Computed values

A phosphorus-on-oxygen substitution (P_O) (site 2 of 6) in beta-Bi2Ti4O11 (dopant: P, 9.09%) was studied in LAK (remark: doubtful), where its net spin moment of the cell equals 1 μB and its largest spin moment on one atom equals 0.309 μB. Within r2SCAN, a neutral vacant cesium site (Va_Cs) in vacancy-ordered double perovskite Cs2PtI6 (36-atom supercell) (remark: doubtful) is found to have a net spin moment of the cell of 0.992 μB. Within LAK, a lead-on-gallium substitution (Pb_Ga) in AlGaN2 (space group P3m1) (1 of 9 replaced) is found to have a net spin moment of the cell of 1 μB and a largest spin moment on one atom of 0.217 μB. Within PBEsol, a gallium-on-magnesium substitution (Ga_Mg) in CaMgS2 (space group R-3m) (1 of 7 replaced) is found to have a net spin moment of the cell of 1 μB and a largest spin moment on one atom of 0.340 μB.